Simulation summary

orthorhombic Ta₆Mo₅Co (space group Immm), (0 0 1) surface, 13.5 Å film by WC => work function Φ 4.5 eV